Crystal, System, Theory, Remark, Electronic reaction energy [eV], Reaction free energy with each gas at 1 bar (200 °C) [eV], Reaction free energy with each gas at 1 bar (300 °C) [eV], Reaction free energy with each gas at 1 bar (400 °C) [eV]
reaction 3 [AlCl3]2(g) + 1/2 [ScBr3]2(g) + 6 H2(g) → Al3Sc(s) + 3 AlBrCl2(g) + 12 HCl(g), -, r2SCAN+rVV10//rev-vdW-DF2, "this method missed its lab check, putting depositions too far uphill", 17.37, 13.20, 12.36, 11.54
reaction 2 Ru(Me-amd)2(CO)2(g) + 9 SiH2Cl2(g) → Ru2Si3(s) + 6 SiHCl3(g) + 4 CH3NCCH2(g) + 4 HCN(g) + 4 CO(g) + 12 H2(g), "Me-amd: N,N'-dimethylacetamidinate", optB88-vdW//rev-vdW-DF2, "this method missed its lab check, putting depositions too far uphill", 14.38, -0.12, -2.63, -5.17
decomposition reaction Ni(CO)4(g) → Ni(s) + 4CO(g), -, r2SCAN+rVV10//rev-vdW-DF2, "this method missed its lab check, putting depositions too far uphill", 2.96, 0.81, 0.40, 0.00
reaction MoOF4(g) + 7/4 chd(g) → Mo(s) + 5/3 C6H6(g) + 1/2 CO2(g) + 4 HF(g), "chd: 1,3-cyclohexadiene", rev-vdW-DF2, "this method missed its lab check, putting depositions too far uphill", 1.38, -0.86, -1.30, -1.75
reaction CoH(PF3)4(g) + Al(C2H5)3(g) → CoAl(s) + 4 PF3(g) + 3 C2H4(g) + 2 H2(g), -, r2SCAN+rVV10//rev-vdW-DF2, "this method missed its lab check, putting depositions too far uphill", 4.74, -0.67, -1.65, -2.61
reaction Rh(EtCp)(chd)(g) + 13 O2(g) → Rh(s) + 13 CO2(g) + 17/2 H2(g), "chd: 1,3-cyclohexadiene", r2SCAN+rVV10//rev-vdW-DF2, "this method missed its lab check, putting depositions too far uphill", -49.76, -55.01, -55.86, -56.74
reaction Co(Me-amd)2(g) + SiH3CH3(g) → CoSi(s) + HMe-amd(g) + CH3NCNCH3(g) + C2H4(g) + 2 H2(g), "HMe-amd: N,N'-dimethylacetamidine, Me-amd: N,N'-dimethylacetamidinate", RPBE//rev-vdW-DF2, "this method missed its lab check, putting depositions too far uphill", -0.22, -2.19, -2.56, -2.93
reaction 3/4 WSi2(s) + WO2Cl2(g) → SiO2(s) + 7/4 W(s) + 1/2 SiCl4(g), -, optB88-vdW//rev-vdW-DF2, "this method missed its lab check, putting depositions too far uphill", -4.10, -3.38, -3.25, -3.11
reaction Nb(N(CH3)2)5(g) + 2 SiHCl3(g) → NbSi2(s) + 5 CH3NCH2(g) + 1/2 H2(g) + 6 HCl(g), -, rev-vdW-DF2, "this method missed its lab check, putting depositions too far uphill", 9.37, 2.45, 1.19, -0.06
reaction Ti(CH3)Cl3(g) + 21/2 SiH2Cl2(g) → TiSi2(s) + SiCl3CH3(g) + 6 SiHCl3(g) + 3/2 SiCl2(g) + 15/2 H2(g), -, r2SCAN+rVV10//rev-vdW-DF2, "this method missed its lab check, putting depositions too far uphill", 1.01, -1.16, -1.54, -1.94
reaction 2 Co(CO)3(NO)(g) + 1/2 Si2Cl6(g) + 13/2 H2(g) → Co2Si(s) + 6 CO(g) + 3 HCl(g) + 2 NH3(g) + 2 H2O(g), -, optB88-vdW//rev-vdW-DF2, "this method missed its lab check, putting depositions too far uphill", 0.47, -1.99, -2.62, -3.23
the reaction Ru(EtCp)(dmpd)(g) + 6 HCHO(g) → Ru(s) + 7 C2H2(g) + 6 CO(g) + 9 H2(g), "dmpd: 2,4-dimethylpentadienyl", rev-vdW-DF2, "this method missed its lab check, putting depositions too far uphill", 19.88, 7.28, 5.14, 2.96
the reaction Ti(N(CH3)2)3Cp(g) + 13/2 [AlH(CH3)2]2(g) → Al3Ti(s) + Al(CH3)2Cp(g) + 9 Al(CH3)3(g) + 3 HCN(g) + 19/2 H2(g), -, rev-vdW-DF2, "this method missed its lab check, putting depositions too far uphill", 10.56, -1.44, -3.61, -5.80
reaction Ru(EtCp)2(g) + 1/2 [AlH(CH3)2]3(g) → RuAl(s) + 1/2 Al(CH3)3(g) + 2 cyclo[C(CHCH3)CHCHCHCH](g) + H2(g) + 3/2 CH4(g), -, r2SCAN+rVV10//rev-vdW-DF2, "this method missed its lab check, putting depositions too far uphill", 1.05, -1.65, -2.15, -2.65
the reaction Ir(acac)(CO)2(g) + 3 O3(g) → Ir(s) + 7 CO(g) + 7/2 H2(g) + 3 O2(g), acac: acetylacetonate, r2SCAN+rVV10//rev-vdW-DF2, "this method missed its lab check, putting depositions too far uphill", -2.38, -9.96, -11.31, -12.67
reaction Ti(CH3)Cl3(g) + 2 [AlI3]2(g) + 13/2 H2(g) → TiAl(s) + 3 AlCl(g) + CH4(g) + 12 HI(g), -, rev-vdW-DF2, "this method missed its lab check, putting depositions too far uphill", 16.15, 11.08, 10.12, 9.17